r²SCAN+D4 gives a sheet of N2S3Cl2 (P21) (2 layers) a cleavage energy Ecl of 0.26 J/m2.
DFT (r2SCAN) predicts that Zn substituting for In (site 1 of 2) in In2Al4N3P3 (P1) (1 in 4) has a length of lattice vector a of 3.454 Å, a unit-cell edge length b of 6.065 Å, a lattice parameter c of 9.276 Å, an average distance from the dopant site to its 4 nearest neighbors of 2.202 Å and a relative change in volume per atom of -3.872 %.